DFT results

Ga-Zn-O in the amorphous phase (Ga:Zn at. ratio 2:1), O atom (bonded to 2 Ga and 1 Zn; 2.10 Å from the defect) at an O vacancy holding two H (charge +2; as one H on metal and a hydroxyl; the missing O was bonded to 2 Ga and 1 Zn; nearest metals Ga at 1.7 Å, Zn at 2.0 Å, Ga at 2.5 Å, Zn at 2.9 Å and Ga at 3.1 Å)
functional: LAK on r²SCAN geometries
remark: such values missed their lab check; a learned potential made the glass; includes a lasting rearrangement of the glass
¹⁷O quadrupole coupling C_Q (eQV_zz/h): 3.58 MHz